Computed values

formula  system  theory  remark  O K-edge XAS onset shift vs. the same atom in the defect-free structure [eV]  shift in the center of gravity of the O K-edge absorption relative to the same atom without the defect [eV]
amorphous InGaZnO4 (cooled at 270 K/ps)  O atom (of a hydroxyl; neighbours Zn at 2.05 Å (which has 4 O), Ga at 2.06 Å (5 O), In at 2.59 Å (6 O); H at 0.976 Å; 0.98 Å from the defect) at interstitial H (charge +1; as a hydroxyl; nearest metals Ga at 2.4 Å, Zn at 2.5 Å, Zn at 2.6 Å, In at 2.9 Å and Zn at 2.9 Å)  r²SCAN with a full core hole  such values missed their lab check; a learned potential made the glass; includes a lasting rearrangement of the glass  1.56  0.93